[DFT (r2SCAN)] Cu3Au-type ZrIr3 (remark: not checked against measurements): area fraction of open FS sheets = 38 %, contribution of closed hole sheets to the total Fermi surface area = 48 %, contribution of closed electron sheets to the total Fermi surface area = 14 %
[DFT (r2SCAN)] Ta3Be2 (#127) (remark: not checked against measurements): area fraction of open FS sheets = 82 %, contribution of closed hole sheets to the total Fermi surface area = 18 %
[DFT (r2SCAN)] ZrBe2 (#191) (remark: not checked against measurements; the lattice has imaginary phonons at 295 K in one or more functionals): area fraction of open FS sheets = 85 %, contribution of closed hole sheets to the total Fermi surface area = 15 %
[DFT (r2SCAN)] NbRh (#10) (remark: not checked against measurements; the lattice has imaginary phonons at 295 K in one or more functionals): area fraction of open FS sheets = 93 %, contribution of closed electron sheets to the total Fermi surface area = 6 %, contribution of closed hole sheets to the total Fermi surface area = 1 %
[DFT (r2SCAN)] ScRu3C (#221) (remark: not checked against measurements): area fraction of open FS sheets = 51 %, contribution of closed hole sheets to the total Fermi surface area = 39 %, contribution of closed electron sheets to the total Fermi surface area = 10 %
[DFT (r2SCAN)] WC-type MoP (remark: not checked against measurements): area fraction of open FS sheets = 85 %, contribution of closed hole sheets to the total Fermi surface area = 11 %, contribution of closed electron sheets to the total Fermi surface area = 4 %
[DFT (r2SCAN)] NiAs-type RhTe (remark: not checked against measurements): area fraction of open FS sheets = 86 %, contribution of closed electron sheets to the total Fermi surface area = 14 %
[DFT (r2SCAN)] Mg2Ni3Si (R-3m) (remark: not checked against measurements): area fraction of open FS sheets = 47 %, contribution of closed electron sheets to the total Fermi surface area = 51 %, contribution of closed hole sheets to the total Fermi surface area = 2 %
[DFT (r2SCAN)] ZrP (Fm-3m) (remark: not checked against measurements): area fraction of open FS sheets = 86 %, contribution of closed electron sheets to the total Fermi surface area = 14 %
[DFT (r2SCAN)] MoIr3 (#194) (remark: not checked against measurements): area fraction of open FS sheets = 61 %, contribution of closed hole sheets to the total Fermi surface area = 21 %, contribution of closed electron sheets to the total Fermi surface area = 17 %
[DFT (r2SCAN)] Li2IrIn (#216) (remark: not checked against measurements): area fraction of open FS sheets = 53 %, contribution of closed hole sheets to the total Fermi surface area = 37 %, contribution of closed electron sheets to the total Fermi surface area = 11 %
[DFT (r2SCAN)] PtAg3 (#221) (remark: not checked against measurements): area fraction of open FS sheets = 95 %, contribution of closed hole sheets to the total Fermi surface area = 5 %